titanium disilicide in Cmcm, nickel on the silicon site (Ni(Si)), Si site, Wyckoff 4c, nearest neighbor Si, dNN = 2.51 Å
functional: r²SCAN + defect scattering theory
remark: not checked against measurements
Tr(Δρ0)/(3c) (c → 0): 45.8 μΩ cm per at.%
dilute-limit defect resistivity per at.% for current along a: 23.7 μΩ cm per at.%
dρ_0,b/dc (c → 0): 90.0 μΩ cm per at.%
c-axis residual resistivity per atomic percent in the dilute limit: 23.5 μΩ cm per at.%

Al3Zr in I4/mmm, Zr on Al's site, the 4d Al site, D023 structure
functional: r²SCAN + defect scattering theory
remark: not checked against measurements
Tr(Δρ0)/(3c) (c → 0): 41.6 μΩ cm per at.%
dilute-limit defect resistivity per at.% for current along a: 32.9 μΩ cm per at.%
c-axis residual resistivity per atomic percent in the dilute limit: 59.0 μΩ cm per at.%